| Formula | System | Functional | Remark | Loss of infrared intensity per cell, expressed as that of a single line of equal height [km/mol] |
|---|---|---|---|---|
| hydroxylated α-cristobalite SiO₂(101) (single silanols, 4.9 OH/nm²) | loss peak (mostly the O-H stretch of OH bonded to Si) in the infrared difference spectrum (after less before, reacting groups only, field normal to the surface, 20 cm-1 line width) of the step O-SiMe3* + SiH2Cl2 → O-SiH2Cl* + SiMe3Cl (earlier: SiMe3(NMe2) binds at O-H and loses NMe2 as HNMe2), in-plane cell area of 1.6 nm² | r2SCAN+rVV10 | not checked against measurements; the product may have lower forms | 29 |